Q: What does HSE06 give for monoclinic TiRh2S4 [C2/m]?
A: The calculated band gap is 0.5 eV.

Task: estimate the r2SCAN+U result for monoclinic Mn3Cu2O8 [C2].
Answer: calculated band gap 1.5 eV

Task: estimate the HSE06 result for trigonal SrBa3Te2O9 [P-3m1].
Answer: calculated band gap 0.0 eV

Q: What does HSE06 give for monoclinic Co5Cu3Sr7BaO24 [Cm]?
A: The calculated band gap is 0.0 eV.

Task: estimate the HSE06 result for rhombohedral PtTl2Te3O12 [R-3m].
Answer: calculated band gap 3.0 eV

Task: estimate the HSE06 result for orthorhombic Np2RhKS4 [Cmcm].
Answer: calculated band gap 0.0 eV

Q: What does r²SCAN give for MnIrGe2 [C2/m]?
A: The calculated band gap is 0.0 eV.

Task: estimate the HSE06 result for monoclinic Co4YBaO7 [Cc].
Answer: calculated band gap 1.9 eV

Q: What does HSE06 give for pyrochlore Rh2Lu2O7?
A: The calculated band gap is 0.8 eV.

Q: What does r²SCAN give for SrPd3Al2 [P6/mmm]?
A: The calculated band gap is 0.0 eV.

Task: estimate the r²SCAN result for BaCu2(AsO4)2 [P-1].
Answer: calculated band gap 1.8 eV

Q: What does HSE06 give for Rb3SbS3 [P213]?
A: The calculated band gap is 3.6 eV.

Task: estimate the HSE06 result for monoclinic Pu2PaRb2Se6 [C2/m].
Answer: calculated band gap 2.2 eV

Q: What does HSE06 give for monoclinic Fe2CuRbCl8 [C2/m]?
A: The calculated band gap is 1.8 eV.

Task: estimate the HSE06 result for YCu3Se3 [R-3].
Answer: calculated band gap 2.0 eV
Experiment gives YCu3Se3 (trigonal, P-3) a band gap of 0.88 eV (thermal gap from conductivity).

Task: estimate the HSE06 result for ThNAt [P4/nmm].
Answer: calculated band gap 3.5 eV

Task: estimate the HSE06 result for PuIBr [C2/m].
Answer: calculated band gap 0.1 eV

Task: estimate the HSE06 result for orthorhombic CaBa3Si2 [Ibam].
Answer: calculated band gap 0.3 eV

Task: estimate the HSE06 result for triclinic Pd3NiK2F12 [P1].
Answer: calculated band gap 2.3 eV

Task: estimate the r²SCAN result for monoclinic SmLa3N4 [P2/c] (remark: 4f levels left out).
Answer: calculated band gap 0.4 eV

Task: estimate the HSE06 result for cubic GdHO [F-43m].
Answer: calculated band gap 4.7 eV

Q: What does HSE06 give for monoclinic CoCd2O4 [P21/c]?
A: The calculated band gap is 1.9 eV.

Task: estimate the r2SCAN+rVV10 result for monoclinic SnU2K2Te6 [C2/m].
Answer: calculated band gap 0.4 eV

Task: estimate the HSE06 result for monoclinic EuNaP2O7 [P21/c].
Answer: calculated band gap 2.9 eV

Q: What does HSE06 give for monoclinic CrAg2TlF8 [P2/m]?
A: The calculated band gap is 2.1 eV.

Task: estimate the HSE06 result for monoclinic WAlCa2O6 [P21/c].
Answer: calculated band gap 1.4 eV

Q: What does HSE06 give for triclinic HfTe4Cl6 [P-1]?
A: The calculated band gap is 1.4 eV.

Task: estimate the r²SCAN result for TiV14W [Cmmm].
Answer: calculated band gap 0.0 eV

Task: estimate the r²SCAN result for CaPd2Pt [R-3m].
Answer: calculated band gap 0.0 eV

Task: estimate the r²SCAN result for tetragonal AuPt2Y2 [P4/mbm].
Answer: calculated band gap 0.0 eV

Q: What does GW (G0W0 from r2SCAN) give for orthorhombic VMnLiO4 [Cmcm]?
A: The calculated band gap is 3.3 eV.

Q: What does HSE06 give for rhombohedral Mg3RbCs2H9 [R-3m]?
A: The calculated band gap is 3.8 eV.